C at an interstitial site near the interface between (1-100)-oriented 4H-SiC and its SiO2 overlayer, 1.0 Å from interface 2 in the amorphous SiO2 layer, with 1 C and 3 Si nearest neighbors at charge +2 versus 1 C and 2 Si at charge -2
functional: hybrid DFT (HSE06)
remark: one site in one model; one charge is only metastable; includes a wider rearrangement of the stack; the defect moves or rebonds away from this site; not converged with the cell's size; this method missed its lab check
transition level above valence band of 4H-SiC (0/-1): 3.97 eV
transition level below conduction band of 4H-SiC (0/-1): -0.83 eV
transition level above valence band of amorphous SiO2 (0/-1): 6.44 eV
transition level below conduction band of amorphous SiO2 (0/-1): 1.03 eV